gaseous SiI3, name: triiodosilyl radical
functional: binary-encounter-Bethe (BEB) theory on G0W0 levels//ωB97X-D3(BJ)
remark: not checked against measurements
Maxwellian-averaged ionization rate coefficient at an electron temperature of 2 eV: 1.2e-15 m³/s
Maxwellian-averaged ionization rate coefficient at an electron temperature of 3 eV: 8.3e-15 m³/s
Maxwellian-averaged ionization rate coefficient at an electron temperature of 5 eV: 4.5e-14 m³/s
Maxwellian-averaged ionization rate coefficient at an electron temperature of 10 eV: 1.9e-13 m³/s

gaseous ReO, name: rhenium monoxide
functional: binary-encounter-Bethe (BEB) theory on G0W0 levels//ωB97X-D3(BJ)
remark: not checked against measurements; a ground state's spin is unsure; lacks the spin-orbit correction
Maxwellian-averaged ionization rate coefficient at an electron temperature of 2 eV: 5.7e-16 m³/s
Maxwellian-averaged ionization rate coefficient at an electron temperature of 3 eV: 3.4e-15 m³/s
Maxwellian-averaged ionization rate coefficient at an electron temperature of 5 eV: 1.7e-14 m³/s
Maxwellian-averaged ionization rate coefficient at an electron temperature of 10 eV: 6.8e-14 m³/s

gaseous Co(CO)2(NO)(SMe2), name: dicarbonyl(dimethyl sulfide)(nitrosyl)cobalt
functional: binary-encounter-Bethe (BEB) theory on Hartree-Fock orbitals with an ωB97M-V threshold
remark: not checked against measurements; its ionization threshold is unsure; Hartree-Fock's electronic state differs from DFT's, so it's rougher; spin-contaminated
Maxwellian-averaged ionization rate coefficient at an electron temperature of 2 eV: 5.5e-16 m³/s
Maxwellian-averaged ionization rate coefficient at an electron temperature of 3 eV: 3.4e-15 m³/s
Maxwellian-averaged ionization rate coefficient at an electron temperature of 5 eV: 2e-14 m³/s
Maxwellian-averaged ionization rate coefficient at an electron temperature of 10 eV: 1.1e-13 m³/s

gaseous RhI3, name: rhodium triiodide
functional: binary-encounter-Bethe (BEB) theory on Hartree-Fock orbitals with an ωB97M-V threshold
remark: not checked against measurements; a ground state's spin is unsure
Maxwellian-averaged ionization rate coefficient at an electron temperature of 2 eV: 1.3e-15 m³/s
Maxwellian-averaged ionization rate coefficient at an electron temperature of 3 eV: 8.4e-15 m³/s

gaseous Mo(NtBu)(OH)2, name: (tert-butylimido)dihydroxomolybdenum
functional: binary-encounter-Bethe (BEB) theory on G0W0 levels//ωB97X-D3(BJ)
remark: not checked against measurements; a ground state's spin is unsure
Maxwellian-averaged ionization rate coefficient at an electron temperature of 2 eV: 1.2e-15 m³/s
Maxwellian-averaged ionization rate coefficient at an electron temperature of 3 eV: 7e-15 m³/s
Maxwellian-averaged ionization rate coefficient at an electron temperature of 5 eV: 3.7e-14 m³/s
Maxwellian-averaged ionization rate coefficient at an electron temperature of 10 eV: 1.7e-13 m³/s

gaseous TiMe2, name: dimethyltitanium
functional: binary-encounter-Bethe (BEB) theory on G0W0 levels//ωB97X-D3(BJ)
remark: not checked against measurements
Maxwellian-averaged ionization rate coefficient at an electron temperature of 2 eV: 8.6e-16 m³/s
Maxwellian-averaged ionization rate coefficient at an electron temperature of 3 eV: 4.9e-15 m³/s
Maxwellian-averaged ionization rate coefficient at an electron temperature of 5 eV: 2.4e-14 m³/s
Maxwellian-averaged ionization rate coefficient at an electron temperature of 10 eV: 1e-13 m³/s

gaseous Mn(NH2)(CO)3, name: amidotricarbonylmanganese
functional: binary-encounter-Bethe (BEB) theory on Hartree-Fock orbitals with an ωB97M-V threshold
remark: not checked against measurements
Maxwellian-averaged ionization rate coefficient at an electron temperature of 2 eV: 3e-16 m³/s
Maxwellian-averaged ionization rate coefficient at an electron temperature of 3 eV: 2.1e-15 m³/s
Maxwellian-averaged ionization rate coefficient at an electron temperature of 5 eV: 1.3e-14 m³/s
Maxwellian-averaged ionization rate coefficient at an electron temperature of 10 eV: 7.3e-14 m³/s

gaseous Sc(OMe)3, name: trimethoxoscandium
functional: binary-encounter-Bethe (BEB) theory on G0W0 levels//ωB97X-D3(BJ)
remark: not checked against measurements
Maxwellian-averaged ionization rate coefficient at an electron temperature of 2 eV: 4.7e-16 m³/s
Maxwellian-averaged ionization rate coefficient at an electron temperature of 3 eV: 3.8e-15 m³/s
Maxwellian-averaged ionization rate coefficient at an electron temperature of 5 eV: 2.4e-14 m³/s
Maxwellian-averaged ionization rate coefficient at an electron temperature of 10 eV: 1.3e-13 m³/s